DFT results

crystal & case & method & remark & result \\
\hline
amorphous SiO2 with 4.1 F per nm² & ligand transfer F* + HCOOH → HCOO* + HF, which hands HCOO to a top Si atom (originally bonded to 3 O and 1 F), 1.45 nm² cell & r2SCAN+rVV10 & one patch of a glass that a learned potential made; the surface is metastable, as it has a lower form & Bader charge of the reacting Si atom at the transition state 3.36 e; Bader charge of the reacting F atom at the transition state -0.81 e; Bader charge of the reacting H atom at the transition state 0.69 e \\
β-Si$_{3}$N$_{4}$(0001) terminated with 6.0 NH$_{2}$ and 6.0 NH groups per nm² & reaction N-SiH2(NHtBu)* + N → N-SiH(NHtBu)* + NH (hydrogen abstraction by a radical; following N-H* + SiH2(NHtBu)2 → N-SiH2(NHtBu)* + tBuNH2; the grafted Si is bonded to one NH of the surface), 1.50 nm² cell & r2SCAN+rVV10 & charges from the smooth valence density & Bader charge on the reacting Si atom in the transition state 2.45 e; Bader charge on the reacting H atom in the transition state -0.04 e; Bader charge on the reacting N atom in the transition state -0.27 e \\